Computed values

Zr<sub>3</sub>Pd<sub>2</sub>Al<sub>7</sub> in R-3m
functional: r2SCAN
remark: metallic, and in good metals electrons carry most of the heat
bulk over shear modulus: 1.49
longitudinal sound speed: 6.75 km/s
transverse sound speed: 4.02 km/s
mean sound speed: 4.45 km/s
Debye temperature: 516 K
minimum lattice thermal conductivity: 1.2 W/(m K)